ordered Mg0.5Zn0.5S (P-4m2, #115) was studied in a thermal average over PBEsol's bands (fitted to HSE06's), where its electron conductivity effective mass (HSE06) equals 0.245 m_e.
Ga2SiTe (I-42d, #122) was studied in a thermal average over PBEsol's bands (fitted to HSE06's, with spin-orbit coupling), where its electron conductivity effective mass (HSE06) equals 0.319 m_e.
Within a thermal average over PBEsol's bands (fitted to HSE06's), ZnAlPS (R3m, #160) is found to have an electron conductivity effective mass (HSE06) of 0.378 m_e.
Within a thermal average over PBEsol's bands (fitted to HSE06's, with spin-orbit coupling), LuBiO3 (R3c) is found to have an electron conductivity effective mass (HSE06) of 0.980 m_e.